Calculated properties

* CaCu₂Ga in No. 194: r2SCAN minimum copper–gallium bond distance d_min 2.45 Å, minimum calcium–copper bond distance d_min 2.87 Å